Simulation summary

Task: estimate the r2SCAN meta-GGA result for In1 Pt6 Sb1 (space group Fm$\bar{3}$m, cubic).
Answer: incompressibility 217 GPa

Q: What does r2SCAN meta-GGA give for Ba1 Li1 N1 (space group P4$_2$/mmc, tetragonal)?
A: The net spin moment is 0.00 μB/atom.

Task: estimate the r2SCAN+rVV10 result for AgNb2F12 (space group P-1).
Answer: shear modulus 12 GPa and E 30 GPa

Task: estimate the r2SCAN meta-GGA result for Ca2 Cd1 O3 (space group C2/c, monoclinic).
Answer: enthalpy of formation -2.58 eV atom⁻¹

Task: estimate the r2SCANh result for Ag15ZnSiP15N32 (space group I-4).
Answer: energy above the lowest-energy combination of other phases 121 meV per atom

Q: What does r2SCAN meta-GGA give for Cu3 Ir2 O24 Pt3 Ru4 (space group Immm, orthorhombic) (remark: the magnetic order is undecided)?
A: The site magnetic moment (max.) is 0.76 Bohr magnetons and the abs(P(E$_F$)) is 6 %.

Q: What does r2SCAN+rVV10 give for the (31-1) surface of LiBi4S7 (space group C2/m)?
A: The surface energy per unit area is 0.34 J/m².

Q: What does r2SCAN+rVV10 give for Bi1 K3 S4 (space group I$\bar{4}$3m, cubic)?
A: The net spin moment is 0.00 μB/atom.

Q: What does r2SCAN meta-GGA give for the (11$\bar{2}$0) facet of Ba1 K1 Mo1 O6 Sc1 (space group P6$_3$mc, hexagonal)?
A: The surface energy per unit area is 0.62 J/m².

Task: estimate the an optimally tuned hybrid (PBE-based) result for ZrGeO4 (space group I41/a).
Answer: tuned short-range Fock exchange fraction α 26.4 % and spread of the Wannier function used for tuning 1.02 Å²

Task: estimate the r2SCAN meta-GGA result for SrSc2W4Sb (space group Cmcm).
Answer: shear modulus 54 GPa and E 136 GPa

Task: estimate the r2SCAN meta-GGA result for the (101) facet of Be2 C2 Si1 (space group P4$_2$/nmc, tetragonal).
Answer: surface energy per unit area 1.89 J/m²

Task: estimate the r2SCAN meta-GGA result for the (010) facet of Ga1 O4 Ta1 (space group Pbcn, orthorhombic).
Answer: surface energy per unit area 1.12 J/m²

Q: What does r2SCAN meta-GGA give for Ca2 La1 O7 V2 (space group Cmc2$_1$, orthorhombic)?
A: The site magnetic moment (max.) is 1.08 Bohr magnetons, the μ$_{0M}$ is 0.00 T, the abs(P(E$_F$)) is 0.00 % and the E(lowest non-FM order) − E(FM) is -11 meV per magnetic atom.

Q: What does r2SCAN meta-GGA give for Ca4 Ir3 O4 Sc2 (space group I4/mmm, tetragonal)?
A: The enthalpy of formation is -2.19 eV atom⁻¹.

Task: estimate the r2SCAN meta-GGA result for Cu3Zn2SbO6 (space group C2/m) (remark: no self-trapped carrier was found).
Answer: E$_{ST}$ (electron) 0.00 eV

Task: estimate the r2SCAN meta-GGA result for the (0001) surface of Zr16Al4C13S7 (space group P3m1).
Answer: surface energy per unit area 0.05 J/m²

Q: What does r2SCAN meta-GGA give for the (20-25) surface of ZnMoN2 (space group P63mc)?
A: The surface energy per unit area is 2.30 J/m².

Q: What does r2SCAN meta-GGA give for LiNb4O8 (space group P-1) (remark: the magnetic order is undecided)?
A: The site magnetic moment (max.) is 0.15 Bohr magnetons, the μ$_{0M}$ is 0.07 T and the abs(P(E$_F$)) is 34 %.

Q: What does r2SCAN+rVV10 give for rhombohedral Sb$_2$Se$_3$ (space group R$\bar{3}$m, rhombohedral)?
A: The density ρ is 5.87 g/cm³, the energy above the lowest-energy combination of other phases is 17 meV per atom and the cohesive energy of the solid is 3.01 eV atom⁻¹.
Measurements on Sb2Se3 (Pnma) find a cohesive energy of 2.82 eV per atom (heats of formation). Measurements on Sb2Se3 (orthorhombic, Pnma) find a density of 5.81 g/cm³ (298 K).

Task: estimate the r2SCAN+rVV10 result for the (01$\bar{1}$5) facet of Ca1 Si1 Te3 (space group R$\bar{3}$, rhombohedral).
Answer: surface energy per unit area 0.14 J/m²

Task: estimate the DD-RSH-CAM with spin-orbit coupling result for Be1 Ga2 Ge1 N4 (space group Pmn2$_1$, orthorhombic).
Answer: theoretical band-gap energy 4.55 eV

Task: estimate the r2SCAN+rVV10 result for AcSi2 (space group P6/mmm).
Answer: density ρ 6.68 g/cm³, energy above the lowest-energy combination of other phases 35 meV per atom, cohesive energy of the solid 5.09 eV atom⁻¹ and electronic DOS g(E$_F$) 0.66 per eV per atom

Task: estimate the r2SCAN+rVV10 result for Ca2 Hf1 O13 Si3 Y2 (space group P$\bar{1}$, triclinic).
Answer: shear modulus 68 GPa and E 175 GPa